Calculated properties

IrTiBr<sub>6</sub> in No. 5, ultrathin sheet, 1-layer by r2SCAN+rVV10 -> largest local magnetic moment (spin contribution) 0.896 μ_B
ordered Hf<sub>0.75</sub>Zr<sub>0.25</sub>C in No. 221 by SevenNet-0 (machine-learned potential) -> mixing energy relative to ZrC and HfC in the Fm-3m structure 0.828 meV/atom
AlCuCoMn in No. 99 by DFT-PBE (remark: not the ground state) -> lowest optical-branch frequency at the BZ center (negative for an imaginary mode) 168.1 1/cm
Sn3S2Se4, sheet by SCAN (remark: doubtful) -> VBM depth below vacuum 6.52 eV
HfOTe in No. 156, (11-20) slab, film thickness 7.1 Å by DFT-r2SCAN -> VBM depth below vacuum 5.92 eV
InPtLa in No. 189 by PET-MAD-S 1.6 (machine-learned potential) -> E<sub>f</sub> -1.11 eV/atom
IrPt3 in P4/mmm, (110) surface, 4.0 Å film by DFT-PBE -> work function Φ 5.71 eV
ordered Hf<sub>0.5</sub>Zr<sub>0.5</sub>O<sub>2</sub> in No. 65, (010) slab, film thickness 13.8 Å by MACE-MPA-0 (machine-learned potential) -> surface energy σ 0.77 J/m²